DFT results

According to GLLB-SC, ordered Hg₀.₂₅Zn₀.₇₅Te (P3m1) has a mean electron effective mass of 0.06 electron masses.
According to GGA-PBE, Pt2Al9 (P21/c) (+0.75% biaxial strain in the (001) plane) has a density of states within about 0.4 eV of the Fermi level of 0.277 states/eV per atom.
At the RPBE level, CdZn₃SeTe₃ (Pmm2) shows a lowest optical phonon at the zone centre (negative if imaginary) of 43.38 cm⁻¹.
According to rigid-ion Morse (force field), ZrSi3O8 (Fmm2) has a volume of 21.2 Å³ per atom.
At the GGA-PBE level, InBAsSb (Pmm2) shows a density of states within about 0.2 eV of the Fermi level of 0.486 states/eV per atom and a mean Fermi velocity of 6.621 10⁵ m/s.
At the r²SCAN+D4 level, LiBiS₃ (R-3c) shows a density of states within about 0.2 eV of the Fermi level of 0.696 states/eV per atom.
According to GW (G₀W₀@PBE), HfO₂ (Pa-3) has a calculated smallest direct gap of 6.053 eV. When HfO2 (phase not stated) is measured, the smallest direct gap is 5.9 eV.
At the GGA-PBE level, ordered GaP₀.₇₅Sb₀.₂₅ (Amm2) shows a formation energy of -0.29 eV per atom.
According to rVV10, ordered Sn₀.₈Si₀.₂Se₂ (P-3m1) (remark: doubtful: it includes the strain energy of another functional's geometry) has a formation energy of -0.24 eV per atom.
At the HSE03 level, HfSiC₂ (P6₃mc) shows a calculated smallest direct gap of 1.621 eV.
According to PET-OMat-S (machine-learned potential), WCrO4 (P-421m) (-1.5% biaxial strain in the (110) plane) (remark: doubtful: it relaxed to a cell whose proportions differ from the given one's by over 8%) has an energy relative to the unstrained cell of 8.600 meV/atom and a mean in-plane stress, positive in tension of -8.459 GPa.
At the GGA-PBEsol level, C15 ZrFe₂ (-0.75% uniaxial strain along [110]) shows a density of 8.106 g/cm³, a mean distance to the nearest neighbour of 2.582 Å, a shortest distance from Zr to its first shell of neighbours of 2.860 Å, a longest distance from Zr to its first shell of neighbours of 3.006 Å and a mean transverse strain of 0.226 %. In experiments on unstrained ZrFe2 (C15 Laves, Fd-3m), the density is 7614 kg/m³ (polycrystal, X-ray density).